First-principles data

## AlAs (aluminum arsenide) (#216), stretched along [111] with all other stress components relaxed to a constant 4 GPa hydrostatic pressure, stress and strain in excess of their hydrostatic values
DFT-PBEsol results
tensile Cauchy stress σ at a strain of 15%: 17.2 GPa
tensile Cauchy stress σ at a strain of 17.5%: 18.6 GPa
tensile Cauchy stress σ at a strain of 20%: 19.3 GPa
tensile Cauchy stress σ at a strain of 22.5%: 19.2 GPa
tensile Cauchy stress σ at a strain of 25%: 18.4 GPa

## rutile tin dioxide (#136), Sn-site Mo, charge 0, spin 1, about C2h symmetry, nucleus: Sn with 6 O at 2.06 to 2.09 Å, 3.72 Å from the atom with the most spin, mean of 4 alike
DFT-HSE06 results
remark: the isotropic part lacks core polarization
isotropic ¹¹⁹Sn hyperfine coupling constant A_iso: -102 MHz
anisotropic ¹¹⁹Sn hyperfine coupling constant b (A∥ = a + 2b): -3.51 MHz

## the gas-phase dissociative ionization e⁻ + SnMe3(NHMe) → SnMe2(NHMe)⁺ + CH3 + 2 e⁻
CCSD(T)//ωB97X-D3(BJ) results
remark: not checked against measurements
Eth (thermochemical, 0 K): 8.92 eV

## amorphous mixed oxide of indium, gallium and zinc in the atomic proportions 2:3:1, Ga atom (bonded to 4 O; 3.42 Å from the defect) at interstitial H (charge -1; as a hydroxyl; nearest metals Ga at 2.5 Å, In at 2.6 Å, In at 2.7 Å, In at 3.0 Å and In at 3.2 Å)
LAK on r²SCAN geometries results
remark: such values missed their lab check; a learned potential made the glass; it may ionize in a larger cell; metals trap two of the electrons, and in HSE06 such forms are almost never as stable as charge +1
⁷¹Ga C_Q: 14.7 MHz

## zinc-blende silicon carbide, Si-site Ni, 3C polytype, charge 0, spin 1, about Cs symmetry, nucleus: C with 4 Si at 1.88 to 1.89 Å, 4.76 Å from the atom with the most spin, mean of 4 alike
PBEsol on HSE06 geometries results
isotropic ¹³C hyperfine coupling constant: 6.52 MHz
dipolar part of the ¹³C hyperfine interaction, (A∥ − A_iso)/2: 1.41 MHz
∫(ρ↑ − ρ↓) dV over the atom's Voronoi cell: 0.026 electrons

## gaseous ReOF3, name: trifluorooxorhenium
binary-encounter-Bethe (BEB) theory on G0W0 levels//ωB97X-D3(BJ) results
remark: not checked against measurements
Maxwellian electron-impact ionization rate coefficient at Te = 2 eV: 7.2e-17 m³/s
Maxwellian electron-impact ionization rate coefficient at Te = 3 eV: 7.7e-16 m³/s
Maxwellian electron-impact ionization rate coefficient at Te = 5 eV: 6.7e-15 m³/s
Maxwellian electron-impact ionization rate coefficient at Te = 10 eV: 4.5e-14 m³/s

## amorphous In-Zn oxide (In:Zn = 1:1), Zn atom (neighbours O at 1.99, 2.01 and 2.03 Å; H at 1.66 Å; nearest metal Zn at 2.77 Å; 1.66 Å from the defect) at an O vacancy with one H 4.1 Å away (charge -1; as H on metal; the missing O was bonded to 2 In and 2 Zn; the metals nearest to the vacant site are Zn at 1.6 Å, In at 1.8 Å, In at 2.5 Å, In at 3.1 Å and Zn at 3.3 Å)
LAK on r²SCAN geometries results
remark: such values missed their lab check; a learned potential made the glass; metals trap two of the electrons, and in HSE06 such forms are almost never as stable as charge +1
zinc-67 quadrupolar coupling C_Q: 20.7 MHz
quadrupolar asymmetry parameter ηQ: 0.77

## GaN(0001), with three Cl for every four top Ga atoms, ligand transfer Cl* + Hacac → acac* + HCl, which hands acac to a top Ga atom (originally bonded to 3 N and 2 Cl), 1.05 nm² cell
rev-vdW-DF2//r²SCAN+rVV10 results
remark: r2SCAN+rVV10 missed its lab check on barriers; a higher saddle may lie on the way; other bonds change too; the polar slab has an unscreened field
E(TS) − E(adsorbed state): 1.24 eV
transition-state energy vs. reactants at infinite separation: 0.83 eV
reverse activation energy from the adsorbed products: 0.27 eV

## HfF4 (-111), reaction Hf* + 4 F* + 2 CH4(g) → Hf vacancy + HfF2(CH3)2(g) + 2 HF(g) at a top Hf atom (originally bonded to 6 F), 1.78 nm² surface cell
HSE06-D3(BJ)//r²SCAN+rVV10 results
remark: r2SCAN+rVV10 missed its lab check on which materials etch
overall reaction energy per atom removed: 7.24 eV

## otherwise clean Ge(001)-2×1, reaction SiHCl2* → SiHCl* + Cl* (decomposition of an adsorbed fragment; the group's Cl moves to a surface Ge atom that is three or more bonds from its site, and its Si atom bonds to a surface Ge atom that is two bonds from its site) at the two atoms of one dimer (Ge-SiHCl2 and Ge-H), 2.56 nm² cell
r²SCAN+rVV10 results
remark: the reference surface relaxed to a lower form
zero-point vibrational energy correction to the barrier height: -0.04 eV

## amorphous mixed oxide of indium, gallium and zinc in the atomic proportions 3:1:1, O atom (bonded to 3 In and 1 Ga; 3.55 Å from the defect) at interstitial H (charge +1; as a hydroxyl; nearest metals Zn at 2.3 Å, In at 2.6 Å, In at 2.6 Å, In at 2.6 Å and In at 3.0 Å)
LAK on r²SCAN geometries results
remark: such values missed their lab check; a learned potential made the glass; the structure isn't a minimum in HSE06; includes a lasting rearrangement of the glass; the sign means little, as η is near 1
nuclear quadrupole coupling constant C_Q of ¹⁷O: 1.87 MHz

## SiCl4 adsorbed on the silicon-terminated (112) face of tetragonal MoSi2 already covered with 6.5 bromine atoms per square nanometer, surface cell area 1.24 nm²
rev-vdW-DF2 results
remark: the surface itself rearranges; the layer has a lower arrangement that the search missed
q_Bader(ads): 0.00 e
change in surface work function after adsorption: -0.05 eV
highest harmonic vibrational frequency of the adsorbate: 594 1/cm

## non-crystalline Ga-Zn oxide of metal composition Ga:Zn = 2:1, O atom (neighbours Ga at 1.85 Å (which has 4 O), Ga at 1.87 Å (4 O), Ga at 1.92 Å (4 O); 3.99 Å from the defect) at an O vacancy (charge +2; the missing O was bonded to 2 Ga and 1 Zn; nearest metals Ga at 2.1 Å, Zn at 2.1 Å, Ga at 2.5 Å, Zn at 2.8 Å and Ga at 3.1 Å)
r²SCAN with half a core hole results
remark: such values missed their lab check; a learned potential made the glass; includes a lasting rearrangement of the glass
oxygen K-edge absorption threshold shift ΔE relative to the same atom in the absence of the defect: 0.57 eV
change in oxygen K-edge X-ray absorption centroid energy from that of the same atom without the defect: 0.08 eV

## the (30-34)[1-210] symmetric tilt grain boundary in hcp Hf
DFT-r2SCAN results
remark: this method missed its lab check
excess energy of the grain boundary per unit area: 0.798 J m⁻²
excess volume per unit interface area: 0.09 angstrom

## amorphous mixed oxide of indium, gallium and zinc in the atomic proportions 2:1:1, O atom (bonded to 1 In, 1 Ga and 2 Zn; 2.80 Å from the defect) at an O vacancy holding one H (charge -1; as H on metal; the missing O was bonded to 2 In and 1 Ga; nearest metals In at 2.0 Å, In at 2.1 Å, Ga at 2.1 Å, Zn at 2.7 Å and Zn at 3.2 Å)
DFT-r2SCAN results
remark: not checked against measurements; a learned potential made the glass; it may ionize in a larger cell; metals trap two of the electrons, and in HSE06 such forms are almost never as stable as charge +1; without the cell's charged background, about 0.2 eV higher per unit of positive charge; with the core hole its sign may differ
initial-state chemical shift of the O 1s binding energy from its mean in the defect-free film: 0.30 eV
initial-state contribution to the O 1s binding energy shift, referenced to the same atom with no defect present: -0.25 eV

## cubic La2O3 (Ia-3), W on La's site, on the 24d site with 6 O neighbours at a mean 2.45 Å
r²SCAN with HSE06 band edges results
remark: spin-orbit coupling matters here, and is left out; less sure for a partly filled d or f shell; r2SCAN misplaces the host's 4f levels; the host's gap may be too narrow
(0/1-) defect level above the top of the valence band: 4.30 eV
(0/1-) defect level below the bottom of the conduction band: 0.62 eV

## α-quartz silica, complex formed by Si-site P and O-site C, net spin moment: 1 μB for charge +2, 2 μB for charge +1, metastable defect configuration for charge +1
DD-r²SCAN results
remark: one charge is never the lowest (negative U); it has rearranged away from the named sites; the pair isn't bound at some charges; one vibration describes it poorly; such values missed their lab check
mean number of phonons emitted (Huang–Rhys factor) on relaxing in charge state +2 from the charge +1 geometry: 78
effective harmonic phonon energy of the q = +2 potential energy curve in the +2/+1 configuration coordinate diagram: 25 meV
mean number of phonons emitted (Huang–Rhys factor) on relaxing in charge state +1 from the charge +2 geometry: 200
effective harmonic phonon energy of the q = +1 potential energy curve in the +2/+1 configuration coordinate diagram: 16 meV
PL band width W(0 K) for electron capture by the +2 state: 0.59 eV
emission linewidth at 0 K for hole capture by the +1 charge state: 0.51 eV

## stack of MoS2, WS2 and WS2 (bottom to top) in AbA BcB AbA stacking, stacking sequence read from the bottom up, capital letters denote anions, lattice-matched by strain
optB86b-vdW results
remark: not checked against measurements; this method probably binds layers somewhat too strongly
interlayer binding energy per interface: 24.98 meV/Å²

## monoclinic gallium oxide, Ga-site Pt, charge 0, spin 1/2, on the Ga site with 6 O at a mean 2.00 Å, about C1 symmetry, nucleus: Ga with 6 O at 1.94 to 2.06 Å, 3.1 Å from the atom with the most spin
r²SCAN on HSE06 geometries results
∫(ρ↑ − ρ↓) dV over the atom's Voronoi cell: -0.001 electrons

## α-alumina (#167), complex formed by Al-site La and O-site Cl, charge 0, spin 1/2, about C1 symmetry, nucleus: Al with 5 O at 1.79 to 1.95 Å and 1 Cl at 2.25 Å, 3.4 Å from the atom with the most spin
DFT-HSE06 results
remark: this charge is never the stable one; the sign means little, as η is near 1
²⁷Al quadrupolar coupling constant: -3.48 MHz
electric field gradient asymmetry parameter: 0.93

## otherwise hydrogen-terminated Si(110) surface, reaction Ga(CH3)2* + H* → GaCH3* + CH4(g) (elimination from an adsorbed fragment; the group's CH3 leaves with the other site's H, and its Ga atom bonds to that site) at two bonded surface atoms (Si-Ga(CH3)2 and Si-H), 1.25 nm² supercell
RPBE//r²SCAN+rVV10 results
remark: not checked against measurements
reaction energy to the separated products: 0.50 eV
reaction energy to the adsorbed products, before desorption: 0.65 eV
desorption energy of the gas-phase product: -0.15 eV

## amorphous mixed oxide of indium, gallium and zinc in the atomic proportions 1:3:2, In atom (bonded to 6 O; 3.57 Å from the defect) at an O vacancy (charge +2; the missing O was bonded to 2 Ga and 1 Zn; nearest metals Ga at 1.9 Å, Zn at 2.1 Å, Ga at 2.6 Å, Ga at 3.2 Å and Zn at 3.3 Å)
LAK on r²SCAN geometries results
remark: such values missed their lab check, which had only other elements; a learned potential made the glass
¹¹⁵In quadrupolar coupling constant C_Q: 153 MHz

## aqueous conversion of [Ce(C2H5NO2)2(OH)2(H2O)4]²⁺ (dodecahedral, singlet, ligand bound by 2 carboxyl O, protonated at amine N ×2) to [CeO(C2H5NO2)2(H2O)3]²⁺ (octahedral, singlet, ligand bound by 2 carboxyl O, protonated at amine N ×2), balanced by liquid water; ligand, in any protonation state: glycinate
r²SCAN-D4/SMD//B3LYP-D4 with no outer waters results
remark: not checked against measurements
standard Gibbs free energy change at 25 °C: 29.7 kJ mol⁻¹

## amorphous Ga-Zn oxide (Ga:Zn = 1:5), O atom (neighbours Zn at 1.90 Å (which has 4 O), Zn at 1.94 Å (4 O), Zn at 1.95 Å (4 O), Zn at 1.99 Å (4 O)), defect-free, quenched sample 7
r²SCAN ΔSCF results
remark: not checked against measurements; a learned potential made the glass
O 1s XPS binding energy shift vs. the mean over O atoms in the defect-free film: -0.43 eV